Relaxed structures from a DFT study of O on As's site at the B core of the 30° Shockley partial in BAs (F-43m)

They can include metastable forms and reference structures, such as a clean host or a free molecule. Learned potentials proposed many of the starting structures, and made any amorphous part.

The defect in the perfect supercell (As287B288O, net moment 1 μB), relaxed in r2SCAN:
576
Lattice="17.5808 -16.5754 0 17.5808 16.5754 0 0 0 13.5337" pbc="T T T"
B 15.624 -11.059 -0.001
B 21.49 -11.045 -0.001
As 9.768 -8.98 -0.001
As 15.627 -8.985 -0.001
B 11.722 -8.29 -0.001
B 17.581 -8.291 -0.001
As 11.721 -6.217 0
As 17.581 -6.219 -0.001
B 7.816 -5.524 0
B 13.674 -5.527 0
B 19.535 -5.526 -0.001
As 7.814 -3.451 0
As 13.672 -3.454 0
As 19.529 -3.454 0
As 31.257 -3.497 0.009
As 25.37 -3.443 0.001
B 3.907 -2.761 0
B 9.767 -2.76 0
B 15.625 -2.763 0
B 21.48 -2.759 0.001
As 3.906 -0.689 -0.001
As 9.766 -0.687 0
As 15.624 -0.691 0
As 21.48 -0.688 0.001
As 27.33 -0.673 0.001
B 5.859 0.005 -0.001
B 11.719 0.003 0
B 17.578 0 0
B 23.43 0.007 0.002
As 5.862 2.078 -0.001
As 11.72 2.076 -0.001
As 17.579 2.071 0
As 23.435 2.077 0.001
B 13.674 2.765 0
B 19.532 2.763 0
B 25.388 2.767 0.001
As 13.676 4.837 0
As 19.535 4.834 0
As 25.393 4.837 0
B 15.632 5.522 0
B 21.488 5.527 0
B 27.348 5.522 -0.001
As 15.635 7.592 0.001
As 21.49 7.598 0
B 17.588 8.285 0.001
B 23.443 8.289 0
As 11.763 10.374 0.009
As 17.59 10.356 0.001
As 23.444 10.361 0
B 13.717 11.021 0.035
B 19.54 11.049 0
As 19.535 13.121 0
B 27.201 -2.659 0.224
B 16.6 -13.819 1.69
As 16.603 -11.746 1.69
As 22.466 -11.737 1.69
B 12.697 -11.057 1.69
B 18.557 -11.052 1.69
As 12.698 -8.983 1.691
As 18.56 -8.98 1.69
As 24.424 -8.97 1.69
B 8.793 -8.288 1.691
B 14.651 -8.292 1.691
B 20.514 -8.287 1.69
B 26.378 -8.277 1.689
As 8.793 -6.215 1.691
As 14.651 -6.219 1.691
As 20.514 -6.215 1.69
As 26.38 -6.206 1.688
B 10.745 -5.525 1.691
B 16.604 -5.527 1.691
B 22.469 -5.521 1.689
B 28.336 -5.527 1.689
As 4.884 -3.451 1.691
As 10.743 -3.452 1.691
As 16.601 -3.455 1.691
As 22.449 -3.45 1.696
As 28.333 -3.459 1.689
B 6.837 -2.76 1.691
B 12.696 -2.762 1.691
B 18.554 -2.763 1.692
B 30.284 -2.772 1.689
B 24.393 -2.75 1.706
As 0.971 -0.694 1.689
As 6.836 -0.687 1.691
As 12.695 -0.689 1.691
As 18.553 -0.692 1.692
As 24.404 -0.682 1.696
As 30.273 -0.702 1.688
B 2.926 0 1.69
B 8.789 0.005 1.691
B 14.648 0.001 1.691
B 20.505 0.002 1.693
B 26.35 0.018 1.706
B 32.225 -0.01 1.689
As 2.928 2.072 1.69
As 8.79 2.078 1.69
As 14.649 2.073 1.691
As 20.508 2.073 1.692
As 26.363 2.083 1.696
As 32.227 2.063 1.69
B 4.882 2.766 1.69
B 10.743 2.77 1.69
B 16.604 2.761 1.692
B 22.46 2.766 1.693
B 28.322 2.755 1.689
As 10.746 4.844 1.69
As 16.607 4.832 1.692
As 22.464 4.837 1.692
As 28.325 4.829 1.69
B 6.839 5.532 1.69
B 12.7 5.53 1.691
B 18.559 5.524 1.692
B 24.417 5.527 1.692
As 12.706 7.602 1.691
As 18.563 7.595 1.692
As 24.419 7.599 1.691
B 14.665 8.276 1.7
B 20.515 8.288 1.692
As 14.68 10.34 1.708
As 20.516 10.36 1.692
B 16.621 11.042 1.7
B 22.468 11.052 1.691
As 16.604 13.114 1.691
B 18.556 13.81 1.691
As 17.579 -14.507 3.382
B 19.532 -13.813 3.383
As 13.674 -11.746 3.382
As 19.535 -11.741 3.383
B 15.627 -11.054 3.383
B 21.489 -11.048 3.383
As 9.769 -8.98 3.383
As 15.629 -8.982 3.383
As 21.491 -8.976 3.382
B 11.722 -8.29 3.383
B 17.582 -8.29 3.383
B 23.444 -8.284 3.382
As 11.722 -6.217 3.383
As 17.582 -6.218 3.383
As 23.444 -6.212 3.382
B 7.817 -5.524 3.383
B 13.675 -5.527 3.383
B 19.535 -5.526 3.383
B 25.399 -5.522 3.382
As 7.814 -3.451 3.383
As 13.672 -3.454 3.383
As 19.527 -3.454 3.385
As 25.391 -3.451 3.382
As 31.255 -3.46 3.384
B 3.907 -2.761 3.383
B 9.767 -2.76 3.383
B 15.624 -2.763 3.383
B 21.477 -2.76 3.388
B 27.342 -2.759 3.39
As 3.905 -0.689 3.382
As 9.766 -0.688 3.383
As 15.624 -0.691 3.383
As 21.48 -0.688 3.385
As 27.344 -0.689 3.382
As 33.205 -0.696 3.382
B 5.858 0.003 3.383
B 11.719 0.003 3.383
B 17.577 -0.001 3.383
B 23.431 0.006 3.387
B 29.3 -0.006 3.382
As 5.859 2.075 3.383
As 11.719 2.076 3.383
As 17.579 2.07 3.383
As 23.436 2.077 3.385
As 29.299 2.066 3.382
B 7.813 2.767 3.383
B 13.673 2.764 3.383
B 19.532 2.763 3.383
B 25.388 2.77 3.388
B 31.253 2.757 3.382
As 7.815 4.84 3.382
As 13.676 4.836 3.383
As 19.535 4.834 3.383
As 25.393 4.839 3.385
B 9.769 5.531 3.382
B 15.632 5.519 3.386
B 21.488 5.527 3.383
B 27.349 5.523 3.383
As 9.771 7.604 3.382
As 15.637 7.588 3.387
As 21.491 7.598 3.383
B 11.726 8.291 3.382
B 17.588 8.284 3.385
B 23.444 8.29 3.383
As 11.728 10.362 3.384
As 17.594 10.356 3.387
As 23.445 10.362 3.383
B 13.685 11.043 3.385
B 19.543 11.049 3.386
As 19.535 13.121 3.383
B 15.627 13.808 3.382
B 17.577 16.572 3.382
B 16.602 -13.816 5.075
As 16.604 -11.744 5.075
As 22.465 -11.738 5.075
B 12.698 -11.054 5.075
B 18.558 -11.052 5.075
As 12.699 -8.982 5.075
As 18.559 -8.979 5.075
As 24.421 -8.974 5.075
B 8.793 -8.288 5.075
B 14.652 -8.291 5.075
B 20.513 -8.287 5.075
As 8.793 -6.215 5.075
As 14.651 -6.218 5.075
As 20.512 -6.216 5.075
As 26.375 -6.212 5.075
B 10.745 -5.525 5.075
B 16.605 -5.527 5.075
B 22.466 -5.523 5.075
B 28.33 -5.525 5.075
As 4.885 -3.451 5.075
As 10.743 -3.452 5.075
As 16.599 -3.454 5.075
As 22.459 -3.452 5.075
As 28.326 -3.454 5.075
B 6.837 -2.76 5.075
B 12.696 -2.762 5.075
B 18.551 -2.763 5.075
B 24.412 -2.759 5.075
B 30.28 -2.768 5.075
As 0.974 -0.692 5.075
As 6.835 -0.688 5.075
As 12.695 -0.689 5.075
As 18.552 -0.691 5.075
As 24.413 -0.688 5.075
As 30.276 -0.696 5.075
B 2.928 0 5.075
B 8.789 0.004 5.075
B 14.648 0 5.075
B 20.503 0.002 5.075
B 26.366 0.003 5.075
B 32.23 -0.005 5.075
As 2.929 2.072 5.075
As 8.789 2.076 5.075
As 14.649 2.072 5.075
As 20.507 2.074 5.075
As 26.368 2.075 5.075
As 32.23 2.067 5.075
B 4.883 2.765 5.075
B 10.743 2.767 5.075
B 16.604 2.759 5.075
B 22.459 2.767 5.075
B 28.324 2.759 5.075
As 10.745 4.84 5.075
As 16.608 4.828 5.075
As 22.463 4.838 5.075
As 28.325 4.831 5.075
B 6.838 5.529 5.075
B 12.699 5.527 5.075
B 18.56 5.523 5.075
B 24.416 5.53 5.075
As 12.702 7.599 5.075
As 18.565 7.594 5.075
As 24.419 7.6 5.075
B 8.794 8.292 5.075
B 14.658 8.283 5.075
B 20.516 8.288 5.075
As 14.659 10.355 5.075
As 20.52 10.36 5.075
B 16.612 11.047 5.075
B 22.47 11.052 5.075
As 16.605 13.118 5.075
B 18.558 13.811 5.075
As 17.579 -14.507 6.767
B 19.532 -13.813 6.767
As 13.674 -11.746 6.767
As 19.535 -11.741 6.767
B 15.627 -11.054 6.767
B 21.489 -11.048 6.767
As 9.769 -8.98 6.767
As 15.629 -8.982 6.767
As 21.491 -8.976 6.767
B 11.722 -8.29 6.767
B 17.582 -8.29 6.767
B 23.444 -8.284 6.768
As 11.722 -6.217 6.767
As 17.582 -6.218 6.767
As 23.444 -6.212 6.768
B 7.817 -5.524 6.767
B 13.675 -5.527 6.767
B 19.535 -5.526 6.767
B 25.399 -5.522 6.768
As 7.814 -3.451 6.767
As 13.672 -3.454 6.767
As 19.527 -3.454 6.765
As 25.391 -3.451 6.768
As 31.255 -3.46 6.766
B 3.907 -2.761 6.767
B 9.767 -2.76 6.767
B 15.624 -2.763 6.767
B 21.477 -2.76 6.762
B 27.342 -2.759 6.759
As 3.905 -0.689 6.767
As 9.766 -0.688 6.767
As 15.624 -0.691 6.767
As 21.48 -0.688 6.765
As 27.344 -0.689 6.767
As 33.205 -0.696 6.768
B 5.858 0.003 6.767
B 11.719 0.003 6.767
B 17.577 -0.001 6.767
B 23.431 0.006 6.763
B 29.3 -0.006 6.768
As 5.859 2.075 6.767
As 11.719 2.076 6.767
As 17.579 2.07 6.767
As 23.436 2.077 6.764
As 29.299 2.066 6.768
B 7.813 2.767 6.767
B 13.673 2.764 6.767
B 19.532 2.763 6.767
B 25.388 2.77 6.762
B 31.253 2.757 6.768
As 7.815 4.84 6.767
As 13.676 4.836 6.766
As 19.535 4.834 6.767
As 25.393 4.839 6.765
B 9.769 5.531 6.768
B 15.632 5.519 6.764
B 21.488 5.527 6.767
B 27.349 5.523 6.767
As 9.771 7.604 6.768
As 15.637 7.588 6.762
As 21.491 7.598 6.767
B 11.726 8.291 6.768
B 17.588 8.284 6.765
B 23.444 8.29 6.767
As 11.728 10.363 6.766
As 17.594 10.356 6.762
As 23.445 10.362 6.767
B 13.685 11.043 6.765
B 19.543 11.049 6.764
As 19.535 13.121 6.767
B 15.627 13.808 6.768
B 17.577 16.572 6.768
B 24.393 -2.75 8.444
B 26.35 0.018 8.444
As 14.68 10.34 8.441
B 16.6 -13.819 8.46
As 16.603 -11.746 8.46
As 22.466 -11.737 8.46
B 12.697 -11.057 8.46
B 18.557 -11.052 8.459
As 12.698 -8.983 8.459
As 18.56 -8.98 8.46
As 24.424 -8.97 8.46
B 8.793 -8.288 8.459
B 14.651 -8.292 8.459
B 20.514 -8.287 8.46
B 26.378 -8.277 8.461
As 8.793 -6.215 8.459
As 14.651 -6.219 8.459
As 20.514 -6.215 8.46
As 26.38 -6.206 8.462
B 10.745 -5.525 8.459
B 16.604 -5.527 8.459
B 22.469 -5.521 8.46
B 28.336 -5.527 8.461
As 4.884 -3.451 8.459
As 10.743 -3.452 8.459
As 16.601 -3.455 8.459
As 22.449 -3.45 8.454
As 28.333 -3.459 8.461
B 6.837 -2.76 8.459
B 12.696 -2.762 8.459
B 18.554 -2.763 8.458
B 30.284 -2.773 8.461
As 0.971 -0.694 8.46
As 6.836 -0.687 8.459
As 12.695 -0.689 8.459
As 18.553 -0.692 8.458
As 24.404 -0.682 8.454
As 30.273 -0.703 8.462
B 2.926 0 8.46
B 8.789 0.005 8.459
B 14.648 0.001 8.459
B 20.505 0.002 8.457
B 32.225 -0.01 8.461
As 2.928 2.072 8.46
As 8.79 2.078 8.459
As 14.649 2.073 8.458
As 20.508 2.073 8.458
As 26.363 2.083 8.454
As 32.227 2.063 8.46
B 4.882 2.766 8.459
B 10.743 2.77 8.46
B 16.604 2.761 8.458
B 22.46 2.766 8.457
B 28.322 2.755 8.46
As 10.746 4.844 8.46
As 16.607 4.832 8.458
As 22.464 4.837 8.458
As 28.325 4.829 8.46
B 6.839 5.532 8.46
B 12.7 5.53 8.459
B 18.559 5.524 8.458
B 24.417 5.527 8.458
As 12.706 7.602 8.459
As 18.563 7.595 8.458
As 24.419 7.599 8.458
B 14.665 8.276 8.45
B 20.515 8.288 8.458
As 20.516 10.36 8.458
B 16.621 11.042 8.45
B 22.468 11.052 8.458
As 16.604 13.114 8.459
B 18.556 13.81 8.459
B 27.201 -2.659 9.926
As 31.257 -3.497 10.141
As 25.37 -3.443 10.148
B 21.48 -2.76 10.149
As 21.48 -0.688 10.149
As 27.33 -0.673 10.149
B 23.43 0.007 10.148
As 23.435 2.077 10.149
B 19.532 2.763 10.15
B 25.388 2.767 10.149
As 19.535 4.834 10.15
B 15.632 5.522 10.15
B 21.488 5.527 10.15
As 15.635 7.592 10.148
As 21.49 7.598 10.15
B 17.588 8.285 10.149
As 11.763 10.374 10.141
As 17.59 10.356 10.148
B 13.717 11.021 10.115
B 19.54 11.049 10.15
As 17.574 -14.513 10.152
B 19.53 -13.815 10.152
As 13.671 -11.753 10.152
As 19.535 -11.742 10.151
B 15.624 -11.059 10.151
B 21.49 -11.045 10.151
As 9.768 -8.98 10.15
As 15.627 -8.985 10.151
As 21.495 -8.973 10.152
B 11.722 -8.29 10.15
B 17.581 -8.291 10.151
B 23.451 -8.274 10.152
As 11.721 -6.217 10.15
As 17.581 -6.219 10.15
As 23.456 -6.204 10.154
B 7.816 -5.524 10.15
B 13.674 -5.527 10.15
B 19.535 -5.526 10.151
B 25.413 -5.505 10.156
As 7.814 -3.451 10.15
As 13.672 -3.454 10.15
As 19.529 -3.454 10.15
B 3.907 -2.761 10.15
B 9.767 -2.76 10.15
B 15.625 -2.763 10.15
As 3.906 -0.689 10.151
As 9.766 -0.687 10.15
As 15.624 -0.691 10.15
As 33.192 -0.712 10.154
B 5.859 0.005 10.151
B 11.719 0.003 10.15
B 17.578 0 10.15
B 29.289 -0.025 10.156
As 5.862 2.078 10.151
As 11.72 2.076 10.15
As 17.579 2.071 10.15
As 29.295 2.052 10.154
B 31.246 2.746 10.152
B 7.815 2.772 10.151
B 13.674 2.765 10.15
As 7.82 4.848 10.152
As 13.676 4.837 10.15
As 25.393 4.837 10.15
B 9.772 5.543 10.153
B 27.348 5.522 10.15
As 9.782 7.621 10.154
B 11.733 8.301 10.153
B 23.443 8.289 10.15
As 23.444 10.361 10.15
As 19.535 13.121 10.15
B 15.62 13.797 10.153
B 17.568 16.567 10.153
B 16.583 -13.84 11.842
As 16.594 -11.759 11.842
As 22.476 -11.724 11.842
B 12.696 -11.057 11.842
B 18.552 -11.059 11.842
As 12.698 -8.983 11.842
As 18.556 -8.984 11.842
As 24.453 -8.932 11.842
B 8.792 -8.288 11.842
B 14.651 -8.292 11.842
B 20.512 -8.288 11.842
B 26.425 -8.202 11.842
As 8.792 -6.215 11.842
As 14.651 -6.219 11.842
As 20.513 -6.216 11.842
As 26.48 -6.076 11.842
B 10.745 -5.525 11.842
B 16.604 -5.527 11.842
B 22.468 -5.521 11.842
B 28.568 -5.253 11.842
O 28.874 -3.84 11.843
As 4.884 -3.451 11.842
As 10.743 -3.452 11.842
As 16.601 -3.455 11.842
As 22.456 -3.449 11.842
B 30.104 -3.081 11.842
B 6.837 -2.76 11.842
B 12.696 -2.762 11.842
B 18.553 -2.763 11.842
B 24.404 -2.746 11.842
As 30.183 -0.84 11.842
As 0.973 -0.693 11.842
As 6.837 -0.687 11.842
As 12.695 -0.689 11.842
As 18.553 -0.691 11.842
As 24.403 -0.681 11.842
B 32.17 -0.079 11.842
B 2.928 0.002 11.842
B 8.79 0.005 11.842
B 14.649 0.001 11.842
B 20.505 0.002 11.842
B 26.35 0.006 11.842
As 32.2 2.023 11.842
As 2.931 2.076 11.842
As 8.791 2.078 11.842
As 14.65 2.073 11.842
As 20.507 2.073 11.842
As 26.364 2.076 11.842
B 4.888 2.774 11.842
B 10.744 2.77 11.842
B 16.604 2.762 11.842
B 22.46 2.766 11.842
B 28.321 2.755 11.842
As 10.747 4.843 11.842
As 16.607 4.832 11.842
As 22.463 4.837 11.842
As 28.324 4.829 11.842
B 12.701 5.53 11.842
B 18.559 5.524 11.842
B 24.417 5.528 11.842
B 6.855 5.556 11.842
As 12.707 7.602 11.842
As 18.562 7.595 11.842
As 24.419 7.599 11.842
B 14.663 8.283 11.842
B 20.515 8.288 11.842
As 14.667 10.35 11.842
As 20.516 10.36 11.842
B 16.615 11.043 11.842
B 22.468 11.052 11.842
As 16.605 13.114 11.842
B 18.557 13.81 11.842
As 17.574 -14.513 13.532
B 19.53 -13.815 13.532
As 13.671 -11.753 13.532
As 19.535 -11.742 13.532
As 21.495 -8.973 13.531
B 23.451 -8.274 13.531
As 23.456 -6.204 13.529
B 25.413 -5.505 13.528
As 33.192 -0.712 13.53
B 29.289 -0.025 13.528
As 29.295 2.052 13.529
B 31.246 2.746 13.531
B 7.815 2.772 13.532
As 7.82 4.848 13.532
B 9.772 5.543 13.53
As 9.782 7.621 13.53
B 11.733 8.301 13.531
B 15.621 13.797 13.531
B 17.568 16.567 13.53
